Calculated properties

Cd2Hg3S3Se2 (Imm2, #44), (001) in-plane biaxial strain of +2.4% by PBEsol → volume per atom 26.7 Å³/atom
Ac2Ba2BrIO4 (Amm2, #38) by MACE-MPA-0 (machine-learned potential) → formation enthalpy -2.96 eV/atom
CsTlIn2I4 (P2/m) by SevenNet-l3i5 (machine-learned potential) → Voigt–Reuss–Hill shear modulus 2.69 GPa, VRH Young's modulus 7.48 GPa, Voigt-Reuss-Hill Poisson ratio ν_VRH 0.389, longitudinal sound velocity v_l (polycrystalline) 1.787 km/s, polycrystalline shear wave velocity 0.760 km/s, θ_D from the mean sound velocity 70.46 K
Hg2Cd4SeTe5 (P3m1) by GAM → Voigt–Reuss–Hill shear modulus 12.02 GPa, VRH Young's modulus 31.68 GPa, second-order elastic constant C11 48.31 GPa, second-order elastic constant C12 21.33 GPa, second-order elastic constant C13 17.81 GPa, second-order elastic constant C33 51.21 GPa
Pb3ZnS3Te (R3m) by BLYP (remark: doubtful: it relaxed to a cell whose proportions differ from the given one's by over 8%) → lowest optical phonon frequency at Γ (imaginary shown as negative) 30.55 cm^-1
MgSe2Zn (P3m1, #156), -1% uniaxial deformation along [0001] by r2SCAN → volume per atom 24.4 Å³/atom
Al3GaN4 (P-43m, #215), (001) in-plane biaxial strain of +1.5% by PBEsol (remark: without LO-TO splitting) → highest Γ-point phonon frequency 697 cm^-1
HfS8Sn3 (P2, #3) by PET-OMAD-S (machine-learned potential) → polycrystalline shear wave velocity 2.292 km/s, θ_D from the mean sound velocity 274.2 K
MgO2 (Pa-3), +3% uniaxial strain along [001] by WC → lowest optical phonon frequency at Γ (imaginary shown as negative) 206.8 cm^-1
F6NiZr (Fm-3m, #225), (001) in-plane biaxial strain of -1.5% by PET-OMat-S (machine-learned potential) → lowest optical phonon frequency at Γ (imaginary shown as negative) -66.70 cm^-1
AuHK2 (R-3m, #166) by WC (remark: doubtful) → hole effective mass (harmonic mean over directions) 1.678 m_e
rhombohedral Al4C3 (R-3m), +2% biaxial strain in the (10-10) plane, other dimensions held by PET-OMAD-S (machine-learned potential) → E_strained − E_unstrained 10.67 meV/atom, ⟨σ_∥⟩ (tension positive) 7.130 GPa